[PET-OMat-S (machine-learned potential)] Si7Ge2Sn5 (R3m): enthalpy of formation = 0.1 eV/atom
[DFT-PBEsol] NaInBi (P1): enthalpy of formation = -0.2 eV/atom
[DFT-r2SCAN] ZrTiW2C3 (Cm): enthalpy of formation = -0.6 eV/atom
[DFT-r2SCAN] CaPbTe2 (P4/mmm): enthalpy of formation = -1.2 eV/atom